First-principles data

Calculations on the (0001) surface of Mg3Bi2 (R-3c) (11.5 Å film) with r2SCAN yield an E$_{vac}$ − E$_{CBM}$ of 4.49 eV.
Calculations on a free-standing 2D crystal of trigonal HgB$_2$C$_8$N$_8$ (P$\bar{3}$m1, no. 164) (1 monolayer) with HSE12+SOC yield an E$_{vac}$ − E$_{CBM}$ of 4.05 eV.
Calculations on the (001) surface plane of monoclinic GaBiO$_3$ (P2$_1$/c, no. 14) (film thickness 15.1 Å) with r²SCAN+rVV10 yield an E$_{vac}$ − E$_{CBM}$ of 2.67 eV.
With r²SCAN+D3(BJ), we obtain for a free-standing 2D crystal of orthorhombic YFBr$_2$ (Immm, no. 71) (4 layers thick) an E$_{vac}$ − E$_{CBM}$ of 3.69 eV.
With PBEsol+D3, we obtain for a film with its surfaces parallel to the (010) planes of AlAg$_2$F$_5$ (thickness ≈ 14 Å, indices referred to the ordered cell) an E$_{vac}$ − E$_{CBM}$ of 5.86 eV.
Calculations on the (100) surface plane of tetragonal PbClI (P4/nmm, no. 129) (film thickness 11.8 Å) with r²SCAN+rVV10 yield an E$_{vac}$ − E$_{CBM}$ of 3.86 eV.
Calculations on the (11$\bar{2}$0) surface plane of trigonal Al$_2$AsSb (P3m1, no. 156) (film thickness 10.4 Å) with vdW-DF3-opt1 yield an E$_{vac}$ − E$_{CBM}$ of 4.03 eV.
Calculations on the (110) surface of Cs2Hg3Ge2S8 (P-1) (8.0 Å film) with PBEsol yield an E$_{vac}$ − E$_{CBM}$ of 3.72 eV.